Calculated properties

Task: estimate the LAK on r2SCAN geometries result for an O atom (bonded to 4 Ga; 2.57 Å from the defect) at interstitial H (charge -1; as H on metal; nearest metals Ga at 1.6 Å, Ga at 2.8 Å, Ga at 2.9 Å, Ga at 3.0 Å and Ga at 3.2 Å) in amorphous Ga2O3 (remark: such values missed their lab check; a learned potential made the glass; usually not the lowest form at this charge).
Answer: NQCC C_Q for ¹⁷O 3.07 MHz

Q: What does r²SCAN give for an O atom (neighbours In at 2.03 Å (which has 4 O), In at 2.11 Å (5 O), In at 2.13 Å (6 O); 3.08 Å from the defect) at an O vacancy (charge +2; the missing O was bonded to 2 In and 1 Ga; nearest metals Ga at 2.0 Å, In at 2.5 Å, In at 3.0 Å, In at 3.2 Å and Ga at 3.4 Å) in amorphous InGaO_x (In/Ga = 3/1) (remark: such values missed their lab check; a learned potential made the glass; includes a lasting rearrangement of the glass; the sign means little, as η is near 1)?
A: The NQCC C_Q for ¹⁷O is 3.37 MHz and the asymmetry ηQ of the quadrupole coupling tensor is 0.94.

Task: estimate the r²SCAN result for an O atom (bonded to 1 In and 2 Ga; 2.70 Å from the defect) at an O vacancy holding two H (charge +2; as one H on metal and a hydroxyl; the missing O was bonded to 2 In and 2 Ga; nearest metals Ga at 1.7 Å, In at 2.3 Å, In at 2.4 Å, Ga at 2.6 Å and In at 3.5 Å) in amorphous In-Ga-Zn-O (In:Ga:Zn = 3:2:1) (remark: such values missed their lab check; a learned potential made the glass).
Answer: NQCC C_Q for ¹⁷O 4.15 MHz and asymmetry ηQ of the quadrupole coupling tensor 0.49

Q: What does r²SCAN give for an O atom (bonded to 2 In, 1 Ga and 1 Zn; 2.73 Å from the defect) at an O vacancy (charge +2; the missing O was bonded to 1 In and 2 Ga; nearest metals Ga at 2.2 Å, In at 2.2 Å, Ga at 2.8 Å, Zn at 3.0 Å and In at 3.1 Å) in amorphous In-Ga-Zn-O (In:Ga:Zn = 2:3:1) (remark: such values missed their lab check; a learned potential made the glass)?
A: The NQCC C_Q for ¹⁷O is 2.24 MHz and the asymmetry ηQ of the quadrupole coupling tensor is 0.62.

Task: estimate the r2SCAN with semicore states result for an O atom (bonded to 3 In at 2.05 to 2.09 Å) in amorphous In-Ga-Zn-O (In:Ga:Zn = 3:1:1) (defect-free, quenched sample 5) (remark: such values missed their lab check; a learned potential made the glass).
Answer: NQCC C_Q for ¹⁷O 4.86 MHz

Q: What does LAK on r2SCAN geometries give for an O atom (bonded to 3 In and 1 Zn; 2.14 Å from the defect) at an O vacancy (charge +2; the missing O was bonded to 3 In and 1 Zn; nearest metals In at 2.0 Å, Zn at 2.2 Å, In at 2.4 Å, In at 2.5 Å and In at 3.5 Å) in amorphous InZnO_x (In/Zn = 1/1) (remark: such values missed their lab check; a learned potential made the glass)?
A: The NQCC C_Q for ¹⁷O is -3.06 MHz.

Q: What does HSE06 on r2SCAN geometries give for an O atom (bonded to 4 In; 2.53 Å from the defect) at an O vacancy holding two H (charge 0; as two H on metals; the missing O was bonded to 3 In; nearest metals In at 2.0 Å, In at 2.3 Å, In at 2.5 Å, Zn at 2.9 Å and In at 3.4 Å) in amorphous InZnO_x (In/Zn = 5/1) (remark: such values missed their lab check; a learned potential made the glass)?
A: The NQCC C_Q for ¹⁷O is -3.00 MHz.

Q: What does LAK on r2SCAN geometries give for an O atom (bonded to 2 Ga and 2 Zn at 1.89 to 2.04 Å) in amorphous In-Ga-Zn oxide (In:Ga:Zn = 1:2:1) (defect-free, quenched sample 5) (remark: such values missed their lab check; a learned potential made the glass)?
A: The NQCC C_Q for ¹⁷O is -1.80 MHz.

Q: What does r²SCAN give for an O atom (bonded to 1 In, 2 Ga and 1 Zn; 3.03 Å from the defect) at an O vacancy holding one H (charge +1; as H on metal; the missing O was bonded to 3 In; nearest metals In at 2.1 Å, In at 2.2 Å, In at 2.6 Å, Ga at 2.7 Å and Ga at 3.2 Å) in amorphous In-Ga-Zn-O (In:Ga:Zn = 2:1:3) (remark: such values missed their lab check; a learned potential made the glass)?
A: The NQCC C_Q for ¹⁷O is -2.05 MHz and the asymmetry ηQ of the quadrupole coupling tensor is 0.46.

Task: estimate the LAK on r2SCAN geometries result for an O atom (of a hydroxyl; neighbours Zn at 1.97 Å (which has 4 O), Zn at 2.04 Å (4 O), Zn at 2.12 Å (5 O); H at 0.987 Å; 0.99 Å from the defect) at interstitial H (charge +1; as a hydroxyl; nearest metals Zn at 2.4 Å, Zn at 2.4 Å, Zn at 2.5 Å, Zn at 2.5 Å and Zn at 2.7 Å) in amorphous Ga-Zn oxide (Ga:Zn = 1:5) (remark: such values missed their lab check; a learned potential made the glass).
Answer: NQCC C_Q for ¹⁷O -5.49 MHz and asymmetry ηQ of the quadrupole coupling tensor 0.20

Q: What does r²SCAN give for an O atom (bonded to 2 In and 1 Ga; 3.08 Å from the defect) at an O vacancy holding two H (charge 0; as two H on metals; the missing O was bonded to 2 In and 2 Ga; nearest metals Ga at 2.2 Å, Ga at 2.2 Å, In at 2.3 Å, In at 2.8 Å and In at 3.4 Å) in amorphous InGaO_x (In/Ga = 1/1) (remark: such values missed their lab check; a learned potential made the glass)?
A: The NQCC C_Q for ¹⁷O is 5.87 MHz and the asymmetry ηQ of the quadrupole coupling tensor is 0.23.

Task: estimate the LAK on r2SCAN geometries result for an O atom (bonded to 1 In, 2 Ga and 1 Zn; 3.85 Å from the defect) at interstitial H (charge -1; as a hydroxyl; nearest metals Zn at 2.4 Å, Ga at 2.4 Å, Ga at 2.6 Å, Ga at 2.8 Å and Zn at 3.1 Å) in amorphous In-Ga-Zn-O (In:Ga:Zn = 1:3:6) (remark: such values missed their lab check; a learned potential made the glass; metals trap two of the electrons, and in HSE06 such forms are almost never as stable as charge +1).
Answer: NQCC C_Q for ¹⁷O -1.86 MHz

Task: estimate the LAK on r2SCAN geometries result for an O atom (bonded to 2 In and 2 Zn at 2.03 to 2.24 Å) in amorphous InZnO_x (In/Zn = 2/1) (defect-free, quenched sample 8) (remark: such values missed their lab check; a learned potential made the glass; the sign means little, as η is near 1).
Answer: NQCC C_Q for ¹⁷O 4.02 MHz

Q: What does r²SCAN give for an O atom (bonded to 2 Ga and 2 Zn; 2.90 Å from the defect) at an O vacancy holding one H (charge -1; as H on metal; the missing O was bonded to 1 Ga and 2 Zn; nearest metals Zn at 1.6 Å, Ga at 1.6 Å, Zn at 2.6 Å, Zn at 2.7 Å and Zn at 3.4 Å) in amorphous In-Ga-Zn-O (In:Ga:Zn = 2:1:1) (remark: such values missed their lab check; a learned potential made the glass; it may ionize in a larger cell; metals trap two of the electrons, and in HSE06 such forms are almost never as stable as charge +1)?
A: The NQCC C_Q for ¹⁷O is -2.17 MHz and the asymmetry ηQ of the quadrupole coupling tensor is 0.76.

Q: What does r2SCAN with semicore states give for an O atom (bonded to 4 In at 2.11 to 2.46 Å) in amorphous In-Ga-Zn-O (In:Ga:Zn = 10:1:1) (defect-free, quenched sample 7) (remark: such values missed their lab check; a learned potential made the glass)?
A: The NQCC C_Q for ¹⁷O is 1.73 MHz.

Q: What does r²SCAN give for an O atom (bonded to 2 Ga and 2 Zn; 3.41 Å from the defect) at interstitial H (charge -1; as a hydroxyl; nearest metals Ga at 2.4 Å, Ga at 2.6 Å, Zn at 2.6 Å, Ga at 2.7 Å and Zn at 2.9 Å) in amorphous GaZnO_x (Ga/Zn = 5/1) (remark: such values missed their lab check; a learned potential made the glass; metals trap two of the electrons; includes a lasting rearrangement of the glass)?
A: The NQCC C_Q for ¹⁷O is -1.06 MHz and the asymmetry ηQ of the quadrupole coupling tensor is 0.85.

Task: estimate the LAK on r2SCAN geometries result for an O atom (bonded to 4 Zn; 2.77 Å from the defect) at interstitial H (charge -1; as H on metal; nearest metals Zn at 1.6 Å, Zn at 1.9 Å, In at 2.2 Å, Zn at 3.0 Å and Zn at 3.1 Å) in amorphous InZnO_x (In/Zn = 1/3) (remark: such values missed their lab check; a learned potential made the glass; usually not the lowest form at this charge).
Answer: NQCC C_Q for ¹⁷O 1.57 MHz

Q: What does LAK on r2SCAN geometries give for an O atom (bonded to 3 Ga; 2.59 Å from the defect) at interstitial H (charge -1; as H on metal; nearest metals Ga at 1.9 Å, In at 1.9 Å, Ga at 3.0 Å, Ga at 3.2 Å and Ga at 3.5 Å) in amorphous InGaO_x (In/Ga = 1/5) (remark: such values missed their lab check; a learned potential made the glass; usually not the lowest form at this charge)?
A: The NQCC C_Q for ¹⁷O is 5.31 MHz.

Q: What does LAK on r2SCAN geometries give for an O atom (bonded to 2 Ga and 1 Zn at 1.83 to 1.97 Å) (the lower in coupling of 2 such) in amorphous GaZnO_x (Ga/Zn = 2/1) (defect-free, quenched sample 4) (remark: such values missed their lab check; a learned potential made the glass)?
A: The NQCC C_Q for ¹⁷O is 4.34 MHz.

Q: What does LAK on r2SCAN geometries give for an O atom (bonded to 1 In and 2 Ga; 2.76 Å from the defect) at an O vacancy (charge 0; the missing O was bonded to 3 Ga; nearest metals Ga at 1.4 Å, Ga at 1.7 Å, Ga at 2.4 Å, Ga at 3.5 Å and In at 3.6 Å) in amorphous In-Ga-Zn-O (In:Ga:Zn = 1:4:1) (remark: such values missed their lab check; a learned potential made the glass)?
A: The NQCC C_Q for ¹⁷O is 3.24 MHz.

Task: estimate the r²SCAN result for an O atom (bonded to 3 Ga; to 1 In and 3 Ga without the defect; 2.49 Å from the defect) at an O vacancy (charge +2; the missing O was bonded to 1 In and 2 Ga; nearest metals Ga at 2.0 Å, Ga at 2.3 Å, In at 2.5 Å, Ga at 2.9 Å and Ga at 3.1 Å) in amorphous InGaO_x (In/Ga = 1/2) (remark: such values missed their lab check; a learned potential made the glass).
Answer: NQCC C_Q for ¹⁷O 4.82 MHz and asymmetry ηQ of the quadrupole coupling tensor 0.48

Q: What does HSE06 on r2SCAN geometries give for an O atom (bonded to 2 In and 2 Zn; to 1 In and 3 Zn without the defect; 3.75 Å from the defect) at interstitial H (charge -1; as a hydroxyl; nearest metals Zn at 2.5 Å, Zn at 2.5 Å, In at 2.7 Å, In at 2.9 Å and Zn at 3.0 Å) in amorphous InZnO_x (In/Zn = 1/2) (remark: such values missed their lab check; a learned potential made the glass; it may ionize in a larger cell; metals trap two of the electrons, and in HSE06 such forms are almost never as stable as charge +1; includes a lasting rearrangement of the glass)?
A: The NQCC C_Q for ¹⁷O is 3.82 MHz.

Task: estimate the r²SCAN result for an O atom (bonded to 1 In and 3 Zn; 2.92 Å from the defect) at an O vacancy holding two H (charge 0; as two H on metals; the missing O was bonded to 2 In and 2 Zn; nearest metals In at 2.0 Å, Zn at 2.1 Å, Zn at 2.2 Å, In at 2.9 Å and Ga at 3.1 Å) in amorphous In-Ga-Zn-O (In:Ga:Zn = 1:1:4) (remark: such values missed their lab check; a learned potential made the glass).
Answer: NQCC C_Q for ¹⁷O 2.37 MHz and asymmetry ηQ of the quadrupole coupling tensor 0.29

Task: estimate the LAK on r2SCAN geometries result for an O atom (bonded to 1 In and 3 Zn; 3.91 Å from the defect) at interstitial H (charge -1; as H on metal; nearest metals Zn at 1.7 Å, Zn at 1.7 Å, Zn at 2.1 Å, Zn at 2.6 Å and In at 3.1 Å) in amorphous InZnO_x (In/Zn = 1/5) (remark: such values missed their lab check; a learned potential made the glass; usually not the lowest form at this charge; the sign means little, as η is near 1).
Answer: NQCC C_Q for ¹⁷O -2.02 MHz